{"formula": "N on O's site in amorphous InGaZnO4", "case": "at an O site originally bonded to Ga at 1.86 Å, Zn at 1.97 Å, In at 2.21 Å", "xc": "HISS", "remark": "a learned potential made the glass; not checked against measurements, and a related check on crystals missed; a single hole may be bound too weakly; one site in one model", "effective U parameter (correlation energy) [eV]": -0.14}
{"formula": "H interstitial near the SiO2–Si(110) interface", "case": "depth 7.7 Å in Si (interface 1), bonded to 2 Si in charge state +1 and to 1 Si in charge state -1", "xc": "HISS", "remark": "one site in one model; the same calculation in HSE06 missed its lab check", "spacing of the (q/q−1) and (q+1/q) charge transition levels, U_eff = ε(q/q−1) − ε(q+1/q), at q = 0 [eV]": -0.33}
{"formula": "interstitial hydrogen near the SiO2-on-Si0.75Ge0.25(001) interface, Si0.75Ge0.25 strained to Si", "case": "depth 8.3 Å in Si0.75Ge0.25 from interface 1, 1 Ge + 1 Si neighbours for q = +1, 1 Si for q = -1", "xc": "TASK", "remark": "one site in one model; the same calculation in HSE06 missed its lab check", "spacing of the (q/q−1) and (q+1/q) charge transition levels, U_eff = ε(q/q−1) − ε(q+1/q), at q = 0 [eV]": -0.30}
{"formula": "interstitial O in amorphous In-Ga oxide (In:Ga = 1:2)", "case": "at a site where it rests at charge 0 as a peroxide ion, with O bonded to Ga at 1.83 Å, In at 2.26 Å, and O bonded to In at 2.14 Å, In at 2.45 Å", "xc": "HSE06 (relaxed in HSE06)", "remark": "a learned potential made the glass; not checked against measurements, and a related check on crystals missed; one site in one model; includes a lasting rearrangement of the glass", "effective U parameter (correlation energy) [eV]": -0.62}
{"formula": "threefold-coordinated Si atom (Si_3≡Si•) near the interface of HfO2/SiO2 on Si(001)", "case": "0.6 Å inside the Si from interface 1, where its top (001) surface meets SiO2", "xc": "r²SCAN", "remark": "one site in one model; the same calculation in HSE06 failed its lab check", "spacing of the (q/q−1) and (q+1/q) charge transition levels, U_eff = ε(q/q−1) − ε(q+1/q), at q = 0 [eV]": 0.71}
{"formula": "unsaturated bond on a C atom bonded to three Si atoms, close to the interface of Al2O3 on 4H-SiC(0001)", "case": "1.1 Å into the 4H-SiC from its (000-1) carbon-face interface with Al2O3 (interface 2)", "xc": "TASK", "remark": "one site in one model; the same calculation in HSE06 failed its lab check", "spacing of the (q/q−1) and (q+1/q) charge transition levels, U_eff = ε(q/q−1) − ε(q+1/q), at q = 0 [eV]": 1.14}
{"formula": "interstitial O2 molecule in amorphous In-Ga-Zn oxide (In:Ga:Zn = 5:1:3)", "case": "at the edge of a void, where it stays an S = 1 O2 molecule at net charge 0, neither O attached to a metal atom", "xc": "HISS", "remark": "a learned potential made the glass; not checked against measurements, and a related check on crystals missed; one site in one model", "effective U parameter (correlation energy) [eV]": 0.40}
{"formula": "V_O centre in the near-interface region of Al2O3 on cation-terminated In0.5Ga0.5As(001)", "case": "0.8 Å into the amorphous Al2O3 from interface 2, the lower cation-terminated (001) face of In0.5Ga0.5As against Al2O3, at a site bonded to 1 Al + 1 Ga + 1 In", "xc": "TASK", "remark": "one site in one model; includes a wider rearrangement of the stack; the same calculation in HSE06 missed its lab check", "spacing of the (q/q−1) and (q+1/q) charge transition levels, U_eff = ε(q/q−1) − ε(q+1/q), at q = 0 [eV]": 1.31, "spacing of the (q/q−1) and (q+1/q) charge transition levels, U_eff = ε(q/q−1) − ε(q+1/q), at q = -1 [eV]": 0.12}